First-principles data

Crystal & Space group & Functional & Density of states at the Fermi level [states/eV per atom] & Average electron speed at the Fermi level [10⁵ m/s] & Hill shear modulus [GPa] & Modulus of elasticity (Hill average) [GPa] & Elastic stiffness c11 [GPa] & Elastic stiffness c12 [GPa] & observed \\
\hline
platinum (Pt) & Fm$\bar{3}$m & r²SCAN & 1.927 & 4.073 & 55.19 & 155.1 & 332.9 & 242.6 & shear modulus = 64.2 GPa (pure, drawn), Young's modulus = 171 GPa (face-centered cubic), C11 = 347 GPa (cubic, single crystal, 298 K), C12 = 251 GPa (cubic, single crystal, 298 K) \\